Calculated properties

Task: estimate the r²SCAN result for Zr5Ga2Si2 [Cmce].
Answer: bare intraband plasma frequency ħω_p 2.59 eV, smallest eigenvalue of the unscreened plasma frequency tensor 1.61 eV, lowest plasmon energy 16.80 eV, solar absorptance αs (opaque) 47 %, fraction of daylight transmitted by a 10-nm-thick film 24 % and width of the energy range where the principal components of Re ε differ in sign 0.00 eV

Q: What does r2SCAN+rVV10 give for Tl4N2Br5 [C2/m]?
A: The average interband ε₂ between 800 and 2500 nm is 3.3.

Q: What does r2SCAN+U give for Am2TiO4 [I4/mmm]?
A: The lightness (L*) is 41, the redness (a*) is 11, the CIELAB b* (+ yellow, − blue) is -11 and the metric chroma C*ab is 16.

Task: estimate the r2SCAN+rVV10 result for CdAl4Sb4S [R3m].
Answer: bandgap pressure coefficient αP 21.6 meV/GPa, theoretical volume deformation potential of the band gap aV -1.23 eV, theoretical change in the smallest direct energy gap per unit volumetric strain -1.23 eV and bulk modulus (K) 57.1 GPa

Task: estimate the r²SCAN result for Hf3Ni2RhAl3 [P-62m].
Answer: bare plasma frequency ωpl 3.63 eV, rms electron group velocity at EF 4.11 ×10⁵ m/s, ρ·λ 15.6 ×10⁻¹⁶ Ω m², minimum plasma frequency 2.26 eV, largest principal plasma frequency 5.42 eV and figure of merit ρλ along the optimal transport axis 6.97 ×10⁻¹⁶ Ω m²

Task: estimate the r²SCAN result for NdNiO3 [Pnma].
Answer: average spin moment per Ni atom including induced moments 1 μB

Task: estimate the r2SCAN+rVV10 result for AcTeCl [P4/nmm].
Answer: absolute value of eQV_zz/h at the chlorine nucleus 7.26 MHz and highest NQR transition frequency for Cl 3.63 MHz

Task: estimate the r²SCAN result for Yb4MgPd [F-43m].
Answer: number of electrons in occupied 5d states per Yb atom 1.7, mean energy of the filled ytterbium 5d states measured from the Fermi level -1.74 eV, number of electrons in occupied 4f states per Yb atom 13.8, mean energy of the filled ytterbium 4f states measured from the Fermi level -0.35 eV, number of electrons in occupied 4d states per Pd atom 9.3 and mean energy of the filled palladium 4d states measured from the Fermi level -3.51 eV

Q: What does r²SCAN give for Mo2SiP [Imm2]?
A: The average Bader volume of Mo is 14.7 Å³, the average Bader volume of Si is 13.9 Å³ and the average Bader volume of P is 15.4 Å³.

Q: What does r²SCAN give for Hf2ON2 [P1]?
A: The number of electrons in occupied 5d states per Hf atom is 1.9, the DOS-weighted average of E − E_VBM over occupied Hf 5d states is -3.32 eV, the number of electrons in occupied 2p states per O atom is 5.0, the DOS-weighted average of E − E_VBM over occupied O 2p states is -4.08 eV, the number of electrons in occupied 2p states per N atom is 4.2 and the DOS-weighted average of E − E_VBM over occupied N 2p states is -2.17 eV.

Task: estimate the r2SCAN shifted to the HSE06 gap result for Sr2(OH)2IBr [Cm].
Answer: static refractive index n(0) 1.74, electronic dielectric constant 3.04, RI at 589 nm 1.78, static electronic birefringence 0.017, Δn at 589 nm 0.018 and Abbe no. 34

Task: estimate the r²SCAN result for Ba2ScTaS6 [R-3m].
Answer: hole effective mass in the ab plane 0.62 m0 and c-axis hole mass mh,c 1.6 m0

Q: What does r²SCAN give for YPd2Au8 [C2/m]?
A: The 4d-projected local density of states at the Fermi level per eV per yttrium atom is 0.63, the 4d-projected local density of states at the Fermi level per eV per palladium atom is 0.46 and the 5d-projected local density of states at the Fermi level per eV per gold atom is 0.091.

Task: estimate the r²SCAN result for protactinium dicarbide [I4/mmm].
Answer: volume-normalised absorption cross-section of a small spherical particle in water over 400–700 nm 21 μm²/μm³ and volume-normalised absorption cross-section of a small spherical particle in water over 700–1350 nm 11 μm²/μm³

Task: estimate the r²SCAN result for BaIn2Sn6 [Immm].
Answer: bare plasma frequency ωpl 4.33 eV, rms electron group velocity at EF 7.36 ×10⁵ m/s, ρ·λ 20.9 ×10⁻¹⁶ Ω m², minimum plasma frequency 3.14 eV, largest principal plasma frequency 5.48 eV and figure of merit ρλ along the optimal transport axis 14.0 ×10⁻¹⁶ Ω m²

Task: estimate the r²SCAN result for Pt8As [I4/mmm].
Answer: bulk modulus B 247 GPa